compound	theory	r(Re–H) for the bond formed in the first product [Å]	first-product Mayer bond order for the newly created Re–H bond	Hirshfeld atomic charge of rhenium in product 1 [e]	length of the new aluminum–fluorine bond in the second reaction product [Å]	Al–F Mayer bond order in the second product (new bond)	Hirshfeld charge on Al in the second product [e]
gas-phase formation of ReHF₅ and Al(CH₃)₂F from ReF₆ and AlH(CH₃)₂ via ligand exchange	ωB97X-D3(BJ)	1.64	0.95	0.83	1.67	1.06	0.65